Formula & Case & Method & Remark & Infrared band strength per cell for out-of-plane polarisation [km/mol] \\
\hline
(101) facet of SiO$_2$ (α-cristobalite) terminated by NH$_2$ at an areal density of 4.9 nm⁻² & band of the antisymmetric N-H stretch of weakly hydrogen-bonded NH2 bonded to Si (8 modes per cell), simulation cell of 1.6 nm² & rev-vdW-DF2 & not checked against measurements; one of several forms of this termination & 37 \\
Si(110) with each topmost Si atom capped by a single H & band of the Si-H stretch of SiH bonded to three Si (one mode per cell) at the reacting site before the step Si-H* + HfCl4 → Si-HfCl3* + HCl, simulation cell of 1.3 nm² & rev-vdW-DF2 & not checked against measurements & 9.6 \\